DFT results

formula & space group & case & theory & remark & configurational energy (C222 ordering taken as zero) [meV atom⁻¹] \\
\hline
triclinic TaNb2Si6 & P1, no. 1 & - & HSE06 & doubtful: it includes the strain energy of another functional's geometry & 0.114 \\
orthorhombic Ta2Ni3PdAu2 & Ibam, no. 72 & ordered Ibam structure with 50% unlike-atom pairs & LDA & doubtful: it includes the strain energy of another functional's geometry & -7.497 \\